Calculated properties

transition-state theory on r2SCAN+rVV10 run on (2×1)-reconstructed Si(100) with each dimer capped by one OH and one H (OH groups all on the same side of the row), reaction O-H* + Hf(NEtMe)4 → O-Hf(NEtMe)3* + HNEtMe (Hf(NEtMe)4 = tetrakis(ethylmethylamido)hafnium), 1.18 nm² cell, gas at 10 Pa (remark: this method missed its lab check on sticking probabilities; an upper limit; no saddle was found) finished: lg of the reactive collision probability at the surface at 250 °C = 0.0
optB88-vdW//r2SCAN+rVV10 run on Mo(110) with a (2×1) overlayer of 0.5 ML O in threefold hollow sites, reaction Hf(NMe2)4 → HfC6H18N3* + C2H6N* (Hf(NMe2)4 = tetrakis(dimethylamido)hafnium) at a full inhibitor layer of butanethiol (bound by BuSH → C4H9S* + ½ H2; 5.0 per nm²), less one molecule per cell,, 1.82 nm² cell (remark: not checked against measurements; from a constrained structure, not a true saddle; the inhibitors move aside, over an unknown barrier; the reference layer relaxed to a lower form) finished: ΔETS (vs. separated reactants) = 2.02 eV, ETS − EIS, with the adsorbed state as initial state (IS) = 2.96 eV
transition-state theory on r2SCAN+rVV10 run on bare (110) face of tungsten, reaction [C6H5N]H* + Ta(NMe2)5 → [C6H5N]Ta(NMe2)4* + HNMe2 (Ta(NMe2)5 = pentakis(dimethylamido)tantalum) at a full inhibitor layer of aniline (bound by aniline → C6H6N* + ½ H2; 2.7 per nm²), 1.48 nm² cell, gas at 10 Pa (remark: not checked against measurements; with estimated vibrations) finished: activation energy for reaction out of the adsorbed state from the Arrhenius equation at 250 °C = 1.78 eV, log₁₀ of the Arrhenius prefactor for the surface reaction starting from the adsorbed state, in s⁻¹, at 250 °C = 9.6, log10 of the first-order rate constant for reaction of the adsorbed species, in s⁻¹, at 250 °C = -7.6, log10 of the reverse rate constant in s⁻¹ at 250 °C = 7.5, lg of the reactive collision probability at the surface at 250 °C = -18.4
optB88-vdW//r2SCAN+rVV10 run on bare (111) face of copper, bis(diethylamino)silane adsorbed on a full inhibitor layer of butanethiol (bound by BuSH → C4H9S* + ½ H2; 6.1 per nm²), less one molecule per cell,, 1.48 nm² cell (remark: not checked against measurements) finished: ΔE_ads for the molecularly adsorbed state (negative = stable) = -0.95 eV
transition-state theory on rev-vdW-DF2//r2SCAN+rVV10 run on TiN (100), bare, reaction [C6H6O3P]* + Ru(tmm)(CO)3 → [C6H6O3P]Ru(tmm)(CO)2* + CO (Ru(tmm)(CO)3 = tricarbonyl(trimethylenemethane)ruthenium) at a full inhibitor layer of phenylphosphonic acid (bound by PhPO3H2 → PC6H6O3* + ½ H2; 4.5 per nm²), 1.78 nm² cell, gas at 10 Pa (remark: not checked against measurements; from a constrained structure, not a true saddle; its electronic state is in doubt; with estimated vibrations) finished: log10 of the first-order rate constant for reaction of the adsorbed species, in s⁻¹, at 250 °C = -44.1
HSE06-D3(BJ)//r2SCAN+rVV10 run on m-ZrO2(-111) hydroxylated with 4.5 bridging OH nm⁻², reaction [C2H5O]* + Ru(tmm)(CO)3 → [C2H5O]Ru(tmm)(CO)2* + CO (Ru(tmm)(CO)3 = tricarbonyl(trimethylenemethane)ruthenium) at a full inhibitor layer of ethanol (bound by EtOH + OH* → C2H5O* + H2O; 4.5 per nm²), 1.33 nm² cell (remark: not checked against measurements) finished: ΔE_rxn (separated reactants → adsorbed products) = 1.26 eV, net reaction energy with reactants and products at infinite separation = 1.28 eV
transition-state theory on optB88-vdW//r2SCAN+rVV10 run on bare Rh(111), reaction [C5H14NSi]* + Ru(EtCp)2 → EtCp* + [C5H14NSi]Ru(EtCp)* (Ru(EtCp)2 = bis(ethylcyclopentadienyl)ruthenium) at a full inhibitor layer of (dimethylamino)trimethylsilane (bound by SiMe3(NMe2) → SiC5H14N* + ½ H2; 2.0 per nm²), 0.99 nm² cell, gas at 10 Pa (remark: not checked against measurements; crowded by its periodic images; from a constrained structure, not a true saddle; its electronic state is in doubt; r2SCAN+rVV10's magnetism here may be an artefact; the final products' energy is unknown; with estimated vibrations) finished: log10 of net reaction events per site per second at 150 °C, disregarding competing reactions = -58.8, log10 of net reaction events per site per second at 250 °C, disregarding competing reactions = -47.5, log10 of net reaction events per site per second at 350 °C, disregarding competing reactions = -40.1
r2SCAN+rVV10 run on W native oxide, modeled as a-WO3 with 4.1 OH/nm², reaction Mo(PhEt)2 → C16H19Mo* + H* (by C-H scission; Mo(PhEt)2 = bis(ethylbenzene)molybdenum), 1.46 nm² cell (remark: not checked against measurements; one patch of a glass that a learned potential made) finished: ΔE_rxn (separated reactants → adsorbed products) = -0.23 eV
transition-state theory on HSE06-D3(BJ)//r2SCAN+rVV10 run on a-HfO2 with an OH site density of 6.7 sites/nm², tricarbonyl(cycloheptatriene)molybdenum adsorbed, 1.19 nm² cell (remark: not checked against measurements; one patch of a glass that a learned potential made) finished: Arrhenius activation energy for molecular desorption (250 °C) = 1.29 eV, log10(k_des/s⁻¹) for molecular desorption at 150 °C = 3.0, log10(k_des/s⁻¹) for molecular desorption at 250 °C = 6.0, log10(k_des/s⁻¹) for molecular desorption at 350 °C = 8.0, log10(k_des/s⁻¹) for molecular desorption at 450 °C = 9.4
r2SCAN+rVV10 run on OH-functionalized 4H-SiC(0001) with one group on each top-layer Si atom, reaction O-H* + Hf(NEtMe)4 → O-Hf(NEtMe)3* + HNEtMe (Hf(NEtMe)4 = tetrakis(ethylmethylamido)hafnium), 1.80 nm² cell (remark: not checked against measurements; on the hexagonally stacked one of this polytype's two terraces) finished: net reaction energy with reactants and products at infinite separation = -1.43 eV, ΔE, separated reactants → separated products, annealed surface = -1.93 eV
HSE06-D3(BJ)//r2SCAN+rVV10 run on a-SiO2 with an OH site density of 4.1 sites/nm², reaction O-H* + AlHMe2 → O-AlHMe* + CH4 (AlHMe2 = hydridodimethylaluminium), 1.45 nm² cell (remark: r2SCAN+rVV10 missed its lab check on barriers; one patch of a glass that a learned potential made; the slab has a lower form) finished: ETS − EIS, with the adsorbed state as initial state (IS) = 0.41 eV, ΔETS (vs. separated reactants) = -0.95 eV
r2SCAN+rVV10 run on bare (0001) face of ruthenium, reaction MoO2(acac)2 → C10H13MoO6* + H* (by C-H scission; MoO2(acac)2 = bis(acetylacetonato)dioxomolybdenum), 1.57 nm² cell (remark: a structure isn't fully relaxed) finished: dTS(C–H) of the bond cleaved in the reaction = 1.39 Å, lower bound on the imaginary frequency of the transition state = 710 cm⁻¹, ΔE_ZPE of the transition state with respect to the isolated reactants = -0.18 eV